Calculated properties

Task: estimate the r2SCAN result for Sc₂S₃ (space group C2/c) (at 600 K).
Answer: lattice thermal conductivity (a) 2.4 W/(m K), lattice thermal conductivity (b) 2.5 W/(m K) and lattice thermal conductivity (c) 3.0 W/(m K)

Task: estimate the r2SCAN result for BiPtAlO₆ (space group P3̄1c) (at 600 K).
Answer: lattice thermal conductivity 8.4 W/(m K), isotopically pure lattice thermal conductivity 8.4 W/(m K), lattice thermal conductivity in 100 nm grains 5.7 W/(m K), lattice thermal diffusivity 2.5 mm²/s, isochoric heat capacity 3.42 MJ/(m³ K) and heat capacity weighted anharmonic linewidth percent of frequency 2.0

Task: estimate the r²SCAN+U result for Ba₃CoRu₂O₉ (space group Cmcm) (at 600 K).
Answer: lattice thermal conductivity 1.9 W/(m K), isotopically pure lattice thermal conductivity 1.9 W/(m K), lattice thermal conductivity in 100 nm grains 1.6 W/(m K), lattice thermal diffusivity 0.65 mm²/s, isochoric heat capacity 2.87 MJ/(m³ K) and heat capacity weighted anharmonic linewidth percent of frequency 4.6

Q: What does r²SCAN+U give for BiFeSbO6 (space group P-3) (at 600 K)?
A: The lattice thermal conductivity is 2.9 W/(m K), the isotopically pure lattice thermal conductivity is 2.9 W/(m K), the lattice thermal conductivity in 100 nm grains is 2.2 W/(m K), the lattice thermal diffusivity is 0.93 mm²/s, the isochoric heat capacity is 3.09 MJ/(m³ K) and the heat capacity weighted anharmonic linewidth percent of frequency is 3.3.

Task: estimate the r2SCAN result for CdSb₂O₆ (space group P3̄1m) (at 600 K).
Answer: lattice thermal conductivity (a) 5.5 W/(m K), lattice thermal conductivity (b) 5.5 W/(m K) and lattice thermal conductivity (c) 2.8 W/(m K)

Task: estimate the r2SCAN result for CuMnIn₄S₈ (space group R3m) (at 300 K) (remark: metallic, and in good metals electrons carry most of the heat; the lattice part leaves out scattering by electrons, so may be too high).
Answer: lattice thermal conductivity (a) 3.5 W/(m K), lattice thermal conductivity (b) 3.5 W/(m K) and lattice thermal conductivity (c) 3.2 W/(m K)

Q: What does r2SCAN give for MgBeSi₂As₄ (space group I4̄) (at 600 K)?
A: The lattice thermal conductivity (a) is 13 W/(m K), the lattice thermal conductivity (b) is 13 W/(m K) and the lattice thermal conductivity (c) is 13 W/(m K).

Q: What does r²SCAN+rVV10 give for FeTaTe₃ (space group P2₁/m) (at 300 K)?
A: The lattice thermal conductivity (a) is 1.6 W/(m K), the lattice thermal conductivity (b) is 7.5 W/(m K) and the lattice thermal conductivity (c) is 4.7 W/(m K).

Q: What does r2SCAN give for monoclinic La₂SiO₅ (at 300 K)?
A: The lattice thermal conductivity (a) is 2.4 W/(m K), the lattice thermal conductivity (b) is 1.9 W/(m K) and the lattice thermal conductivity (c) is 1.6 W/(m K).

Task: estimate the r²SCAN+U result for ZnVO₃ (space group Pnma) (at 300 K).
Answer: lattice thermal conductivity 5.3 W/(m K), isotopically pure lattice thermal conductivity 5.3 W/(m K), lattice thermal conductivity in 100 nm grains 4.1 W/(m K), lattice thermal diffusivity 1.6 mm²/s, isochoric heat capacity 3.34 MJ/(m³ K) and heat capacity weighted anharmonic linewidth percent of frequency 3.8

Task: estimate the r2SCAN result for half-Heusler TiIrAs (at 600 K).
Answer: lattice thermal conductivity 12 W/(m K), isotopically pure lattice thermal conductivity 12 W/(m K), lattice thermal conductivity in 100 nm grains 7.4 W/(m K), lattice thermal diffusivity 5.0 mm²/s, isochoric heat capacity 2.37 MJ/(m³ K) and heat capacity weighted anharmonic linewidth percent of frequency 0.89

Q: What does r²SCAN+U give for MgFeSn₂O₆ (space group P1) (at 300 K)?
A: The lattice thermal conductivity (a) is 9.8 W/(m K), the lattice thermal conductivity (b) is 9.6 W/(m K) and the lattice thermal conductivity (c) is 8.5 W/(m K).

Q: What does r²SCAN+U give for MnCr₂SnO₆ (space group R3) (at 600 K)?
A: The lattice thermal conductivity (a) is 7.0 W/(m K), the lattice thermal conductivity (b) is 7.0 W/(m K) and the lattice thermal conductivity (c) is 6.9 W/(m K).

Task: estimate the r²SCAN+rVV10 result for LaPdBi (space group F-43m) (at 300 K).
Answer: lattice thermal conductivity 3.1 W/(m K), isotopically pure lattice thermal conductivity 3.1 W/(m K), lattice thermal conductivity in 100 nm grains 2.3 W/(m K), lattice thermal diffusivity 2.1 mm²/s, isochoric heat capacity 1.49 MJ/(m³ K) and heat capacity weighted anharmonic linewidth percent of frequency 1.2

Q: What does r2SCAN give for NaCuO (space group I4/mmm) (at 300 K)?
A: The lattice thermal conductivity (a) is 5.3 W/(m K), the lattice thermal conductivity (b) is 5.3 W/(m K) and the lattice thermal conductivity (c) is 5.2 W/(m K).

Q: What does r2SCAN give for Mg₆ZrS₈ (space group Fm3̄m) (at 600 K)?
A: The lattice thermal conductivity is 2.0 W/(m K), the isotopically pure lattice thermal conductivity is 2.0 W/(m K), the lattice thermal conductivity in 100 nm grains is 1.7 W/(m K), the lattice thermal diffusivity is 0.92 mm²/s, the isochoric heat capacity is 2.13 MJ/(m³ K) and the heat capacity weighted anharmonic linewidth percent of frequency is 5.8.